First-principles data

Q: What does r2SCAN+rVV10 give for a full inhibitor layer of methanesulfonic acid (bound by MeSO3H + OH* → CH3SO3* + H2O) on amorphous HfO₂ with 6.7×10¹⁴ OH/cm² (1.19 nm² cell, 4.2 molecules per nm²) (remark: one patch of a glass that a learned potential made)?
A: The average oxygen–hafnium distance for the bonds that attach the adsorbate to the surface is 2.30 Å, the average sulfur–hafnium distance for the bonds that attach the adsorbate to the surface is 3.12 Å, the mean Q_Bader of a molecule's largest adsorbed fragment is -0.78 e and the dipole moment change per cell with respect to the uninhibited surface (positive end outward = positive) is 0.16 e Å.